{"compound": "O vacancy with added H and F near the a-SiO2/a-InGaZnO4 interface (model 2)", "system": "z = 2.3 Å into amorphous InGaZnO4, with z = 0 at interface 1", "method": "HISS", "remark": "one site in one model; the defect moves or rebonds away from this site; an unsure charge correction; a lower structure may be missing; not checked against measurements", "passivation reaction energy (negative if exothermic) exchanging atoms with H2 molecules and F2 molecules (Fermi level at mid-gap of amorphous InGaZnO4) [eV]": -3.27, "passivation reaction energy (negative if exothermic) from HF (Fermi level at mid-gap of amorphous InGaZnO4) [eV]": -0.23}